{"compound": "monoclinic Ga2S3", "space_group": "Cc", "system": "interstitial H, in the growth that favours it most", "method": "r2SCAN with HSE06 band edges", "defect formation energy E^f for a mid-gap Fermi level [eV]": 1.09}
{"compound": "VSbS4", "space_group": "C2/m", "system": "neutral Sb vacancy, Sb-rich", "method": "r2SCAN+rVV10", "defect formation energy (no ionic relaxation) [eV]": 4.81, "ΔM_tot [μ_B]": 1}